Computed values

| Compound | System | Functional | Remark | Result |
|---|---|---|---|---|
| uncovered (10-10) surface of hexagonal wurtzite-type ZnO | ordered monolayer of the thiol C11H24OS (R-SH → RS* + H*, R = 11-hydroxyundecyl, H* on a surface anion), surface density 2.98 molecules per nm², 1 in each cell | rev-vdW-DF2 | not checked against measurements | reaction energy per molecule (from the uncoated surface and the gas, negative if favourable) -2.79 eV; reaction energy per area (from the uncoated surface and the gas, negative if favourable) -8.3 eV/nm² |
| pristine Ag(111) | ordered monolayer of the amine C10H6F17N (R-NH2 → RNH2*, R = 1H,1H,2H,2H-perfluorodecyl), surface density 2.32 molecules per nm², 1 in each cell | rev-vdW-DF2 | not checked against measurements | reaction energy per molecule (from the uncoated surface and the gas, negative if favourable) -1.25 eV; reaction energy per area (from the uncoated surface and the gas, negative if favourable) -2.9 eV/nm²; work function of the uncoated surface 4.77 eV |
| bare tetragonal SrTiO3(001), TiO2-ended | ordered monolayer of the sulfonic acid C6H6O3S (R-SO3H → RSO3* + H*, R = phenyl, H* on a surface anion), 2.2 molecules per nm², 2 per cell | rev-vdW-DF2 | not checked against measurements | reaction energy per molecule (from the uncoated surface and the gas, negative if favourable) -2.90 eV; reaction energy per area (from the uncoated surface and the gas, negative if favourable) -6.4 eV/nm² |
| pristine Pt(111) | ordered monolayer of the phosphonic acid C11H23O3P (R-PO(OH)2 → RPO3H* + ½ H2, R = undec-10-enyl), surface density 4.28 molecules per nm², 2 in each cell | rev-vdW-DF2 | not checked against measurements | reaction energy per molecule (from the uncoated surface and the gas, negative if favourable) -1.59 eV; reaction energy per area (from the uncoated surface and the gas, negative if favourable) -6.8 eV/nm²; work function of the uncoated surface 5.99 eV |
| (-111) face of bare monoclinic ZrO₂ | ordered monolayer of the phosphonic acid C11H26NO3P (R-PO(OH)2 → RPO3H* + H*, R = 11-aminoundecyl, H* on a surface anion), surface density 4.51 molecules per nm², 2 in each cell | optB88-vdW on rev-vdW-DF2 geometries | not checked against measurements; a proton has passed between the heads, so the equation gives their average form | reaction energy per molecule (from the uncoated surface and the gas, negative if favourable) -3.96 eV |
| clean hexagonal La₂O₃(0001) slab | ordered monolayer of the amine C12H27N (R-NH2 → RNH2*, R = dodecyl), surface density 4.99 molecules per nm², 2 in each cell | r2SCAN+rVV10 on rev-vdW-DF2 geometries | not checked against measurements | reaction energy per molecule (from the uncoated surface and the gas, negative if favourable) -1.40 eV |
| bare Rh(111) | ordered monolayer of the phosphonic acid C8H19O3P (R-PO(OH)2 → RPO3H* + ½ H2, R = octyl), 3.22 molecules per nm², 1 per cell | BEEF-vdW on rev-vdW-DF2 geometries | not checked against measurements | reaction energy per molecule (from the uncoated surface and the gas, negative if favourable) -1.55 eV; work function of the uncoated surface 5.37 eV |
| pristine Cu(100) | ordered monolayer of the alcohol C4H10O (R-OH → RO* + ½ H2, R = butyl), surface density 4.51 molecules per nm², 2 in each cell | BEEF-vdW on rev-vdW-DF2 geometries | not checked against measurements | reaction energy per molecule (from the uncoated surface and the gas, negative if favourable) -0.37 eV; work function of the uncoated surface 4.73 eV |